compound & symmetry & case & theory & remark & result \\
\hline
gaseous InMe(OH2) & - & name: aqua(methyl)indium & ωB97M-V//ωB97X-D3(BJ) & - & ground-state spin multiplicity 1 \\
a Si dangling bond (backed by three O) near the interface of SiO2 on Si(001) (model 2) & - & 2.6 Å into the amorphous SiO2 from interface 1, total charge 0, reaction: Si• + H2 → Si-H + H & LC-ωPBE & one path at one site in one model; the same calculation in HSE06 missed its lab check & energy of the transition state relative to the neutral dangling bond alone and H2 in the gas 0.76 eV; reaction energy from separated reactants to separated products 0.23 eV \\
monoclinic HfO₂ & P2₁/c & In-for-Hf substitution, total magnetic moment 2 μB for q = +1 and 1 μB for q = 0 & DD-r2SCAN & the same atoms are lower as another defect; such values missed their lab check & vertical emission energy if radiative (electron capture at charge +1) 4.47 eV \\
Se–Pb pair (neutral atoms, isolated) & - & lowest state found, E(AB) − E(A) − E(B) & scalar-relativistic PBE0 & not checked against measurements & interaction energy (0.8 Å apart) 628.2 eV; interaction energy (0.9 Å apart) 386.0 eV; interaction energy (1 Å apart) 240.0 eV \\